We ran r²SCAN+rVV10 on the band of the bend of OH bonded to Si (mixed with the motion of the slab's own bonds; Si-O stretch of OH bonded to Si; the higher in wavenumber of 2 such; 4 modes per cell) at the reacting site before the step O-H* + Hf(OMe)4 → O-Hf(OMe)3* + MeOH on low-cristobalite SiO2(101) (single-silanol coverage: 4.9 nm⁻²) (1.6 nm² cell) (remark: such values missed their lab check in r2SCAN+rVV10) and found that its intensity-weighted band centre (harmonic) is 964 1/cm and its harmonic wavenumber with deuterium substituted for hydrogen is 719 1/cm.
We ran BEEF-vdW on rescaled rev-vdW-DF2 geometries on a single Mo-for-Rh substitution in the uppermost atomic plane of Rh(100) (remark: the same calculation in rev-vdW-DF2 missed its lab check on pure metals) and found that its ΔE_sub (Mo from Mo(s), Rh to Rh(s)) is -0.12 eV and its ΔE_seg (this site minus the equivalent site at 3.7 Å depth) is 0.65 eV.
When a Si atom (bonded to 4 O at 1.60 to 1.61 Å; 4.0 Å into the amorphous SiO2 from the interface) in a stack of nitrided SiO2 on Si(001) is calculated with HSE06 (remark: one small model of the interface), the IAO atomic charge of silicon in the electronic ground state is 1.84 e.
When the reaction MoCl5* + H* → MoCl4* + HCl* on Si-terminated Mo3Si(110) is calculated with optB88-vdW//rev-vdW-DF2 (remark: this method puts whole depositions too far uphill), the reaction energy relative to isolated adsorbed species, without coadsorbate interactions is 0.38 eV.
We ran optB88-vdW//rev-vdW-DF2 on NO_ads → N_ads + O_ads on the (111) surface of iridium (remark: the same calculation in rev-vdW-DF2 missed its lab check) and found that its transition-state energy relative to the adsorbed reactant is 1.18 eV.
We ran r²SCAN+rVV10 on zinc blende GaN with Zn on 6.25% of the cation sites and Mo on 2.08% of the cation sites (stress-free, one quasi-random Ga44Zn3MoN48 cell) (remark: the same calculation in HSE06 missed its lab check) and found that its calculated energy gap (counting any defect levels) is 1.41 eV.
We ran DD-PBE0 on HSE06 geometries on the C_{i}–C_{i} pair in diamond (C) (charge -1, spin 1/2, about C1 symmetry, nucleus: C with 4 C at 1.49 to 1.58 Å, 4.11 Å from the atom with the most spin) and found that its isotropic ¹³C hyperfine coupling constant is 51.5 MHz, its anisotropic ¹³C HFC A_aniso (A∥ = A_iso + 2A_aniso) is 3.98 MHz and its Voronoi atomic spin population ρ is 0.038 electrons.
We ran PBEsol on r²SCAN+rVV10 geometries on rutile TiO2 with 1 Ti replaced by Mg and 1 oxygen vacancy in a supercell of 8 formula units (lowest arrangement found, (110) film clamped to the lattice of MoO2, space group P1, the ideal rutile cell's axes a ≤ b) (remark: this method missed its lab check; for one orientation of the dopants) and found that its optical relative permittivity parallel to a is 5.51, its optical dielectric constant along the b axis is 5.50 and its optical dielectric constant along the c axis is 6.60.
When TiSi2 (Fddd, No. 70) (C54 structure, axes b < a < c, in tension along [011], other stresses relaxed) is calculated with r²SCAN (remark: past the first instability in r2SCAN), the interatomic distance for the most elongated Si–Si neighbor pair under 12.5% tensile strain is 2.786 angstrom, the interatomic distance for the most elongated Si–Si neighbor pair under 15% tensile strain is 2.846 angstrom, the interatomic distance for the most elongated Si–Si neighbor pair under 17.5% tensile strain is 2.909 angstrom and the interatomic distance for the most elongated Si–Si neighbor pair under 20% tensile strain is 2.972 angstrom.
When the reaction Zr* + 4 F* + NH3(g) → Zr vacancy + ZrF4(NH3)(g) at a top Zr atom (originally bonded to already come out onto the surface, 6.4 Å from its site, and has 6 F) on fluorinated monoclinic ZrO2(-111), with 18.0 F per nm² (in a rebuilt form of the surface, 1.33 nm² cell) is calculated with RPBE//r²SCAN+rVV10 (remark: not checked against measurements; the surface has many rebuilt forms, and lower ones may exist; the surface is metastable, as it has a lower form), the overall reaction energy, normalised to the number of atoms removed is 0.22 eV.
We ran HSE06 on Fe_{i} in β-Si3N4 (net spin 3 μB at charge -1 and 2 μB at charge -2, in a metastable form at charge -1) (remark: such values missed their lab check) and found that its relaxation energy in charge state -1, from the equilibrium geometry of charge state -2 is 1.28 eV, its Huang–Rhys factor on the q = -1 potential energy surface, starting from the q = -2 structure is 32, its ħω_eff, charge state q = -1, along the -1/-2 configuration coordinate is 35 meV, its relaxation energy in charge state -2, from the equilibrium geometry of charge state -1 is 1.22 eV, its Huang–Rhys factor on the q = -2 potential energy surface, starting from the q = -1 structure is 29 and its ħω_eff, charge state q = -2, along the -1/-2 configuration coordinate is 37 meV.
When dissociation of adsorbed MoO2Br into MoOBr* and O* on Si-terminated t-MoSi2(112) (tetragonal) is calculated with RPBE//rev-vdW-DF2 (remark: the surface itself rearranges), the transition-state energy relative to the adsorbed reactant is 1.12 eV.
When bis(ethylcyclopentadienyl)ruthenium adsorbed on a full inhibitor layer of thiophene (bound by thiophene → C4H4S*; 2.5 per nm²), less one molecule per cell, on bare Ru(0001) (1.57 nm² cell, gas at 10 Pa) is calculated with transition-state theory on r²SCAN+rVV10 (remark: not checked against measurements; with estimated vibrations), the log10 of the equilibrium fractional coverage by the intact molecule at 250 °C, ignoring reactions is -3.5.
We ran r²SCAN+rVV10 on one H2O molecule in amorphous phase of Al2SiO5 (at one cell's lowest site, centred 2.22 Å from the nearest atom of the undisturbed glass, closest contact H to O 1.71 Å, at rest) (remark: a learned potential made the glass; for the intact gas, which may also react with the glass) and found that its 7th highest harmonic normal-mode frequency of the gas species with the glass network fixed is 410 1/cm, its 8th highest harmonic normal-mode frequency of the gas species with the glass network fixed is 380 1/cm and its 9th highest harmonic normal-mode frequency of the gas species with the glass network fixed is 290 1/cm.
When the etch step (*NH)2(*O)Si(OH) + HF(g) → (*NH)(*O)SiF(OH) + *NH2 (HF breaking the Si-N back bond, with a neighbouring group of the surface as the proton's relay) on amorphous Si2N2O surface with 1.7 NH2/nm², 3.4 OH/nm² and 3.4 NH/nm² (at the Si that starts bonded to O at 1.62, O at 1.66, N at 1.70 and N at 1.73 Å, whose 1.70 Å bond breaks, 1.18 nm² cell) is calculated with transition-state theory on r²SCAN+rVV10 (remark: this method missed its lab check on barriers; a higher saddle may lie on the way; its edge-sharing tetrahedra may be unusually reactive; one patch of a glass that a learned potential made; one site of one small amorphous model; the surface is metastable, as it has a lower form), the log10 of the rate of passage through the TS in s⁻¹ per free site from the gas-phase reactant at 1 Torr and 250 °C is -3.4, the log10 of the rate of passage through the TS in s⁻¹ per free site from the gas-phase reactant at 1 Torr and 600 °C is -1.1, the log10(k/s⁻¹) for barrier crossing from the adsorbed state at 25 °C is -11.8, the log10(k/s⁻¹) for barrier crossing from the adsorbed state at 250 °C is -1.4 and the log10(k/s⁻¹) for barrier crossing from the adsorbed state at 600 °C is 4.1.
When rock-salt GaN doped with 58.3 at.% Sc (cation basis) (stress-free, one quasi-random Sc28Ga20N48 cell) is calculated with PBEsol, the a is 4.377 angstrom.